Computed values

At the DFT (PBEsol) level, CaHfTiPt2 [I-4m2] shows a bulk modulus of 122 GPa. At the hybrid DFT (HSE06) level, Ba1 Se2 Te1 [Cc] (remark: doubtful: it relaxed to a cell whose proportions differ from the given one's by over 8%) shows a bulk modulus of 18 GPa. According to hybrid DFT (HSE06), Bi1 In4 P2 Sb1 [P3m1] has a bulk modulus of 50 GPa. According to MACE-MPA-0 (machine-learned potential), Ge2 Pd6 Si1 [P-6] has a bulk modulus of 147 GPa. At the SevenNet-0 (machine-learned potential) level, Al1 Mo1 Ti1 Zn1 [Pmmm] shows a bulk modulus of 144 GPa. At the PET-OMat-S (machine-learned potential) level, Ag1 Al2 Ga4 Hg1 Y2 [C222] shows a bulk modulus of 75 GPa. According to DFT (PBEsol), Al2B4N3P3 [C222] has a bulk modulus of 186 GPa. At the DFT (PBEsol) level, Ga1 Ir1 O4 [I4_1md] shows a bulk modulus of 240 GPa. At the MACE-MPA-0 (machine-learned potential) level, Al1 Bi1 Ga1 Sb1 [I2_12_12_1] shows a bulk modulus of 48 GPa. According to hybrid DFT (HSE06), N1 Sc2 [R-3m] has a bulk modulus of 109 GPa. According to HISS, Ag1 Au1 Ca1 La1 [F-43m] has a bulk modulus of 53 GPa. According to DFT (PBEsol), Nb1 V2 W5 [I4/mmm] has a bulk modulus of 275 GPa. According to PET-OMat-S (machine-learned potential), As2 Na2 Zr1 [P-3m1] has a bulk modulus of 31 GPa. At the MACE-MPA-0 (machine-learned potential) level, Al1 As4 Ga2 In3 P2 [P1] shows a bulk modulus of 63 GPa. According to DFT (PBEsol), La1 N1 Rh2 Si2 [I4/mmm] has a bulk modulus of 179 GPa. According to SevenNet-0 (machine-learned potential), TiVC [R-3m] has a bulk modulus of 155 GPa. According to DFT (PBEsol), Au2 Cu1 Sn1 [P4/mmm] has a bulk modulus of 130 GPa. At the DFT (PBEsol) level, Mg1 Pb4 S5 [Immm] shows a bulk modulus of 61 GPa. At the DFT (PBEsol) level, Al2 As2 Bi1 Ga1 [Cm] shows a bulk modulus of 59 GPa. According to PET-OMat-S (machine-learned potential), Ge1 In1 N2 Nb4 [P-6m2] has a bulk modulus of 160 GPa. According to SevenNet-0 (machine-learned potential), KHCl2 [I4/mcm] has a bulk modulus of 13 GPa. According to DFT (PBEsol), Hf1 O4 Sn1 [Cmmm] has a bulk modulus of 209 GPa. At the DFT (PBEsol) level, Nb6 V1 Zn1 [I4/mmm] shows a bulk modulus of 175 GPa. At the DFT (PBEsol) level, As1 Nb1 Ru1 [F-43m] shows a bulk modulus of 201 GPa. At the MACE-MPA-0+D3(BJ) (machine-learned potential) level, Ca2 Hf1 Li2 Se5 [C2/m] shows a bulk modulus of 49 GPa. According to DFT (PBEsol), Au2 In1 Sb1 Sn2 [P-4m2] has a bulk modulus of 77 GPa. According to hybrid DFT (HSE06), CaCu2InS4 [I-42m] has a bulk modulus of 62 GPa. According to PET-OMat-S (machine-learned potential), Cl6 Si1 Tl2 [Fm-3m] has a bulk modulus of 14 GPa. According to GFN1-xTB (tight binding), B1 Ga3 P4 [R3m] has a bulk modulus of 83 GPa. At the AM05 level, ordered Sr0.5Ca0.5O [R-3m] shows a bulk modulus of 101 GPa. According to DFT (PBEsol), La2 Pt1 Se1 [R-3m] has a bulk modulus of 71 GPa. According to DFT (PBEsol), ordered TiTa0.5Nb0.5Cu4 [C2/m] (remark: doubtful: it relaxed to a cell whose proportions differ from the given one's by over 8%) has a bulk modulus of 175 GPa.